Computed values

When the (001) surface plane of LaZr2Sn (Cmcm) (4.4 Å thick layer) is calculated with hybrid DFT (HSE06) (remark: doubtful: it includes the strain energy of another functional's geometry), the specific surface energy is 1.3 J/m^2.

When TaPd2Au (Fmmm) is calculated with HSE12s, the D(E) averaged from about 0.4 eV below to about 0.4 eV above E_F is 0.485 states/eV per atom, the G_Hill is 75.24 GPa, the polycrystalline Young's modulus (Hill) is 202.9 GPa, the ν_H is 0.348, the isotropic aggregate V_P is 4.545 km s⁻¹ and the speed of sound (shear waves, polycrystal) is 2.192 km s⁻¹.